DFT results

[r2SCAN] BaNiPtIn2 (P4/nmm): shortest Ni–In bond length = 2.59 Å, shortest Pt–In bond length = 2.76 Å, shortest Ba–Ni bond length = 3.44 Å
[r2SCAN+rVV10] Rb3LiCe2Se6 (C2/m): shortest Ce–Se bond length = 2.86 Å, shortest Li–Se bond length = 2.94 Å, shortest Rb–Se bond length = 3.38 Å
[r2SCAN] Ba2InTeO6 (Fm-3m): shortest Te–O bond length = 2.03 Å, shortest In–O bond length = 2.17 Å, shortest Ba–O bond length = 2.97 Å
[r2SCAN] Ti12CoAl3 (P4/mmm): shortest Ti–Co bond length = 2.74 Å, minimum Ti–Ti interatomic distance = 2.74 Å, shortest Ti–Al bond length = 2.85 Å
[r2SCAN] LuAuSn (F-43m): shortest Au–Sn bond length = 2.86 Å, shortest Lu–Au bond length = 2.86 Å
[r2SCAN] Fe2CoPd9 (P4/mmm): shortest Fe–Pd bond length = 2.71 Å, shortest Co–Pd bond length = 2.72 Å, minimum Pd–Pd interatomic distance = 2.72 Å
[r2SCAN] VCoNiZn (P4mm): shortest V–Co bond length = 2.44 Å, shortest V–Ni bond length = 2.48 Å, shortest Ni–Zn bond length = 2.51 Å
[r2SCAN] Mo4Cr2Al3C3 (C2/c): shortest Cr–C bond length = 2.05 Å, shortest Mo–C bond length = 2.08 Å, shortest Cr–Al bond length = 2.73 Å
[r2SCAN] Ti2Ni2Ga (P4/mbm): minimum Ni–Ni interatomic distance = 2.43 Å, shortest Ti–Ni bond length = 2.44 Å, shortest Ni–Ga bond length = 2.64 Å
[r2SCAN] Sr3Ni2Ga3 (C2/m): shortest Ni–Ga bond length = 2.35 Å, shortest Sr–Ni bond length = 2.88 Å, shortest Sr–Ga bond length = 3.35 Å
[r2SCAN] Cs2PtTeO6 (P-3m1): shortest Te–O bond length = 1.96 Å, shortest Pt–O bond length = 2.04 Å, shortest Cs–O bond length = 3.26 Å
[r2SCAN+U] Mg3MnO4 (Pm-3m): shortest Mg–O bond length = 2.14 Å, shortest Mn–O bond length = 2.14 Å
[r2SCAN] Rb2CdNp3O12 (C2/c): shortest Np–O bond length = 1.86 Å, shortest Cd–O bond length = 2.25 Å, shortest Rb–O bond length = 2.98 Å
[r2SCAN] Y2AsP (P4/mmm): shortest Y–As bond length = 2.88 Å, shortest Y–P bond length = 2.88 Å
[r2SCAN+rVV10] K8AuI4Br3 (R-3m): shortest K–Br bond length = 3.31 Å, shortest K–Au bond length = 3.33 Å, shortest K–I bond length = 3.45 Å
[r2SCAN] paraelectric LiNbO3: shortest Li–O bond length = 1.96 Å, shortest Nb–O bond length = 1.98 Å
[r2SCAN] Fe5Si3 (I4/mcm): minimum Fe–Fe interatomic distance = 2.30 Å, minimum Si–Si interatomic distance = 2.30 Å, shortest Fe–Si bond length = 2.36 Å
[r2SCAN+U+rVV10] MnF3·3H2O (P21/c): shortest O–H bond length = 0.97 Å, shortest H–F bond length = 1.65 Å, shortest Mn–F bond length = 1.82 Å
[r2SCAN] Ba2Pd4InSb3 (P-4m2): shortest Pd–Sb bond length = 2.72 Å, shortest Pd–In bond length = 2.74 Å, shortest Ba–Pd bond length = 3.55 Å
[r2SCAN] SrCa2Au6 (Immm): minimum Au–Au interatomic distance = 2.77 Å, shortest Ca–Au bond length = 3.00 Å, shortest Sr–Au bond length = 3.14 Å
[r2SCAN+rVV10] Cs2P3Se6 (P21/c): shortest P–Se bond length = 2.13 Å, minimum P–P interatomic distance = 2.23 Å, shortest Cs–P bond length = 3.51 Å, shortest Cs–Se bond length = 3.64 Å
[r2SCAN+U+rVV10] Mn2BrF3 (P-3m1): shortest Mn–F bond length = 2.13 Å, shortest Mn–Br bond length = 2.66 Å
[r2SCAN] MgNi6Zn6 (Immm): shortest Ni–Zn bond length = 2.42 Å, minimum Ni–Ni interatomic distance = 2.44 Å, shortest Mg–Zn bond length = 2.69 Å
[r2SCAN] La2Zn4Ga3Ge (P-4m2): shortest Zn–Ga bond length = 2.46 Å, shortest Zn–Ge bond length = 2.57 Å, shortest La–Ga bond length = 3.30 Å
[r2SCAN+rVV10] Ba2ZnBi2 (Cmc21): shortest Zn–Bi bond length = 2.87 Å, shortest Ba–Bi bond length = 3.41 Å
[r2SCAN] Mg2Ir2Al3 (C2/m): shortest Ir–Al bond length = 2.47 Å, shortest Mg–Ir bond length = 2.74 Å
[r2SCAN+rVV10] Cs2PO4 (P21/m): shortest P–O bond length = 1.52 Å, shortest Cs–O bond length = 2.94 Å
[r2SCAN] Cs2K2IrO4 (C2/m): shortest Ir–O bond length = 1.92 Å, shortest K–O bond length = 2.63 Å, shortest Cs–O bond length = 3.00 Å
[r2SCAN] Cr3GaC (Cmcm): shortest Cr–C bond length = 1.96 Å, shortest Cr–Ga bond length = 2.57 Å
[r2SCAN] NiGa2 (Fm-3m): shortest Ni–Ga bond length = 2.44 Å
[r2SCAN] Hf5Mn4Ir (P4/mmm): shortest Hf–Mn bond length = 2.72 Å, shortest Hf–Ir bond length = 2.82 Å
[r2SCAN] Cm(OH)2Cl (P21/m): shortest O–H bond length = 0.97 Å, shortest Cm–O bond length = 2.40 Å, shortest H–Cl bond length = 2.53 Å